Al₁₈.₈P₉.₇B₇.₆O₆₃.₉ glass by r2SCAN+rVV10 (remark: a learned potential made the glass) → glass-limit thermal conductivity at 300 K from Cahill's formula 1.1 W m-1 K-1, Cahill-Pohl minimum thermal conductivity at high temperature 1.3 W m-1 K-1, longitudinal sound velocity vl 6.08 km s⁻¹, shear sound velocity 3.44 km s⁻¹
amorphous Si50K30Zn20 oxide by r2SCAN+rVV10 (remark: a learned potential made the glass; the cells have voids) → glass-limit thermal conductivity at 300 K from Cahill's formula 0.77 W m-1 K-1, Cahill-Pohl minimum thermal conductivity at high temperature 0.83 W m-1 K-1, longitudinal sound velocity vl 4.40 km s⁻¹, shear sound velocity 2.50 km s⁻¹
germanium-antimony-selenium glass (26 at.% Ge, 17 at.% Sb and 57 at.% Se) by r2SCAN+rVV10 (remark: a learned potential made the glass; its conductivities tend to be high) → glass-limit thermal conductivity at 300 K from Cahill's formula 0.29 W m-1 K-1, Cahill-Pohl minimum thermal conductivity at high temperature 0.30 W m-1 K-1, longitudinal sound velocity vl 2.41 km s⁻¹, shear sound velocity 1.32 km s⁻¹
Si₂₆.₄Mg₇.₂Y₄.₇Al₄.₃O₂₅.₃N₃₂.₁ glass by r2SCAN+rVV10 (remark: a learned potential made the glass) → glass-limit thermal conductivity at 300 K from Cahill's formula 1.4 W m-1 K-1, Cahill-Pohl minimum thermal conductivity at high temperature 1.8 W m-1 K-1, longitudinal sound velocity vl 7.78 km s⁻¹, shear sound velocity 4.38 km s⁻¹